Simulation summary

PbSi2CGe2 (space group P3m1) / DFT-r2SCAN (remark: doubtful) / DOS within ~0.2 eV of E$_F$: 0.290 states/eV per atom
tetragonal NiPb$_3$P$_4$ (space group I$\bar{4}$2m, #121), pressurized to 4 GPa / WC / DOS within ~0.2 eV of E$_F$: 0.207 states/eV per atom
rock-salt TiN (space group Fm-3m) / DFT-PBEsol / DOS within ~0.2 eV of E$_F$: 0.401 states/eV per atom / average v$_F$: 7.338 10⁵ m/s / Voigt–Reuss–Hill shear modulus: 199.2 GPa / Young's modulus E in the Hill approximation: 490.2 GPa / C$_{11}$: 645.2 GPa / C$_{12}$: 132.3 GPa; vs measured: shear modulus = 192 GPa (cubic), Young's modulus = 440 GPa, C11 = 625 GPa (cubic), C12 = 165 GPa (cubic)
trigonal ZrCrN$_2$ (space group P$\bar{3}$m1, #164) / DFT-PBEsol (remark: not the ground state) / DOS within ~0.2 eV of E$_F$: 0.366 states/eV per atom / DOS spin polarization near E$_F$: 46.71 % / largest local spin magnetic moment μ$_{spin}$: 2.217 Bohr magnetons
TiAs (space group P63/mmc) / RPBE / DOS within ~0.2 eV of E$_F$: 0.472 states/eV per atom
cubic AgCu$_2$Sn (space group Fm$\bar{3}$m, #225), +4.5% biaxial strain parallel to (111) / r²SCAN+rVV10 / DOS within ~0.2 eV of E$_F$: 0.235 states/eV per atom
Ti4CN3 (space group Cmmm) / DFT (LDA) / DOS within ~0.2 eV of E$_F$: 0.347 states/eV per atom
GePbCSn (space group P3m1), +3% biaxial strain in the (0001) plane, other dimensions held / DFT-PBE (remark: doubtful) / DOS within ~0.2 eV of E$_F$: 0.249 states/eV per atom / average v$_F$: 3.420 10⁵ m/s
K2MnCoF6 (space group P4/mmm) / DFT (LDA) (remark: not the ground state) / DOS within ~0.2 eV of E$_F$: 0.547 states/eV per atom / DOS spin polarization near E$_F$: -71.27 % / largest local spin magnetic moment μ$_{spin}$: 4.410 Bohr magnetons
rhombohedral HgCuC$_2$O$_6$ (space group R$\bar{3}$, #148) / DFT-PBE / DOS within ~0.2 eV of E$_F$: 0.457 states/eV per atom / DOS spin polarization near E$_F$: -99.56 % / largest local spin magnetic moment μ$_{spin}$: 0.602 Bohr magnetons
tetragonal La$_3$Ni$_2$B$_2$N$_3$ (space group I4/mmm, #139), -1.2% biaxial strain parallel to (001) / DFT-r2SCAN / DOS within ~0.2 eV of E$_F$: 0.386 states/eV per atom / E(ε) − E(0): 3.409 meV/atom / average in-plane stress (σ$_{xx}$ + σ$_{yy}$)/2 (tensile > 0): -2.992 GPa
tetragonal PbSiGe$_2$ (space group P$\bar{4}$m2, #115), -1% biaxial strain parallel to (001) / DFT (LDA) / DOS within ~0.2 eV of E$_F$: 0.056 states/eV per atom / E(ε) − E(0): 1.803 meV/atom / average in-plane stress (σ$_{xx}$ + σ$_{yy}$)/2 (tensile > 0): -1.132 GPa